Calculated properties

compound & symmetry & functional & result \\
\hline
C$_{6}$H$_{4}$Br$_{2}$O & P2$_{1}$/c & r²SCAN+rVV10 & ⟨q$_{Bader}$⟩(C) 0.07 e; ⟨q$_{Bader}$⟩(H) 0.23 e; ⟨q$_{Bader}$⟩(O) -1.22 e; ⟨q$_{Bader}$⟩(Br) -0.07 e \\
Cs$_{2}$NiPu$_{3}$O$_{12}$ & P$\bar{1}$ & r²SCAN+U & ⟨q$_{Bader}$⟩(Cs) 0.92 e; ⟨q$_{Bader}$⟩(Ni) 1.45 e; ⟨q$_{Bader}$⟩(Pu) 2.76 e; ⟨q$_{Bader}$⟩(O) -0.97 e \\
SrBiAlS$_{4}$ & P2$_{1}$/m & r²SCAN+rVV10 & ⟨q$_{Bader}$⟩(Sr) 1.58 e; ⟨q$_{Bader}$⟩(Bi) 1.42 e; ⟨q$_{Bader}$⟩(Al) 2.36 e; ⟨q$_{Bader}$⟩(S) -1.34 e \\
ScPd$_{3}$Au$_{2}$ & Cmmm & r2SCAN & ⟨q$_{Bader}$⟩(Sc) 1.71 e; ⟨q$_{Bader}$⟩(Pd) -0.29 e; ⟨q$_{Bader}$⟩(Au) -0.42 e \\
Nb$_{2}$Ru$_{3}$Si$_{2}$ & R3m & r2SCAN & ⟨q$_{Bader}$⟩(Nb) 1.37 e; ⟨q$_{Bader}$⟩(Ru) -0.93 e; ⟨q$_{Bader}$⟩(Si) 0.03 e \\
AgNiF$_{2}$ & R$\bar{3}$m & r²SCAN+U+rVV10 & ⟨q$_{Bader}$⟩(Ag) 0.04 e; ⟨q$_{Bader}$⟩(Ni) 1.45 e; ⟨q$_{Bader}$⟩(F) -0.75 e \\
Na$_{2}$FePdO$_{4}$ & P2/m & r²SCAN+U & ⟨q$_{Bader}$⟩(Na) 0.87 e; ⟨q$_{Bader}$⟩(Fe) 1.86 e; ⟨q$_{Bader}$⟩(Pd) 1.20 e; ⟨q$_{Bader}$⟩(O) -1.20 e \\
6R-CaGe2 & R-3m & r2SCAN & ⟨q$_{Bader}$⟩(Ca) 1.38 e; ⟨q$_{Bader}$⟩(Ge) -0.69 e \\
V2SiO7 & Pa-3 & r2SCAN & ⟨q$_{Bader}$⟩(V) 2.34 e; ⟨q$_{Bader}$⟩(Si) 3.37 e; ⟨q$_{Bader}$⟩(O) -1.15 e \\
RuP & Pnma & r2SCAN & ⟨q$_{Bader}$⟩(Ru) 0.15 e; ⟨q$_{Bader}$⟩(P) -0.15 e \\
Pd$_{17}$In$_{4}$Se$_{4}$ & I4/m & r2SCAN & ⟨q$_{Bader}$⟩(Pd) -0.16 e; ⟨q$_{Bader}$⟩(In) 0.84 e; ⟨q$_{Bader}$⟩(Se) -0.16 e \\
TlNiUS$_{3}$ & Cmcm & r2SCAN & ⟨q$_{Bader}$⟩(Tl) 0.67 e; ⟨q$_{Bader}$⟩(Ni) 0.40 e; ⟨q$_{Bader}$⟩(U) 2.02 e; ⟨q$_{Bader}$⟩(S) -1.03 e \\